Simulation summary

formula & symmetry & case & method & result \\
\hline
In6Pt4Ba & I-42m & - & DFT (r2SCAN) & unit-cell parameter a 7.114 angstrom; c-axis length 9.996 angstrom; ρ_calc 10.55 g/cm³; average distance from each atom to its closest neighbor 2.741 angstrom; shortest interatomic distance d_min 2.657 angstrom \\
Ni5Ge & Cmme & - & AM05 & total magnetic moment per atom 0.00 Bohr magnetons per atom \\
Ga4InAg3Sr2 & P-4m2 & - & DFT (PBEsol) & density of states N(E) averaged over approximately E_F ± 0.4 eV 0.458 states/eV per atom \\
Sn5Ag & Fmmm & neutral vacancy on the Ag sublattice (V_Ag), cell size N_atoms = 24 & DFT (PBEsol) & maximum host-atom displacement 0.183 angstrom \\
VSc2C2 (010) & C2/c & 9.7 Å thick film & DFT (r2SCAN) & density of states N(E) averaged over approximately E_F ± 0.2 eV 0.730 states/eV per atom \\
CaSr5O6 (010) & C2/m & 10.8 Å thick film & r2SCAN+D3(BJ) & E_surf 1.44 J/m^2 \\
Al2GaCu8 (100) & P-1 & 7.1 Å thick film & DFT (r2SCAN) & E_surf 1.74 J/m^2 \\
ZnBa2O3 & C2/c & O-site C (C_O) (site 1 of 4), 1 in every 12 substituted & PBEsol+SOC & net magnetic moment of the simulation cell (spin only) 2.005 μ_B; largest single-site spin moment (m_max) 0.709 μ_B; largest orbital moment magnitude on any atom 0.006 μ_B \\